DFT results

| crystal | symmetry | system | method | remark | result |
|---|---|---|---|---|---|
| monoclinic HfSnO4 | C2/c, no. 15 | -0.75% biaxial strain in the (100) plane | DD-r2SCANH | - | calculated band gap 5.95 eV |
| orthorhombic HfAuNiCu | Pmmm, no. 47 | - | HSE06 | - | density of states within about 0.2 eV of the Fermi level 0.657 states/eV per atom; mean Fermi velocity 3.888 10⁵ m/s |
| trigonal HgZn3S3Te | P3m1, no. 156 | - | PET-OMAD-S+D3(BJ) (machine-learned potential) | - | energy of formation -0.54 eV per atom |
| Sn3PtS4Se2Te2 | Cm | - | LDA | - | mean electron mass 0.39 electron masses |
| rhombohedral SrMgCuGa | R3m, no. 160 | - | MACE-MPA-0 (machine-learned potential) | - | bulk modulus 33 GPa |
| trigonal Mg4SnSiO8 | P3m1, no. 156 | - | rigid-ion Morse (force field) | without LO-TO splitting | top optical phonon 888 cm⁻¹ |
| monoclinic NaLi3Sr2S4 | Cm, no. 8 | - | WC+SOC | - | calculated band gap 3.19 eV |
| trigonal SrMgAg2Zn2 | P-3m1, no. 164 | - | AM05 | - | volume 21.2 Å³ per atom |